Within DFT (r2SCAN), Ca on Hf's site next to S on O's site in monoclinic HfO2 (P21/c) (charge 0, on the O site with 3 Hf at 2.04 to 2.14 Å) (remark: such values missed their lab check, which had only other elements) is found to have an initial-state chemical shift of the Hf 4f binding energy with respect to the defect-free host, averaged over 2 atoms located 2.6 Å from the center of the defect of 0.01 eV, an initial-state Hf 4f core-level binding energy shift relative to the pristine crystal for an atom 3.4 Å from the defect center of 0.01 eV and an initial-state Hf 4f core-level binding energy shift relative to the pristine crystal for an atom 4.7 Å from the defect center of -0.25 eV.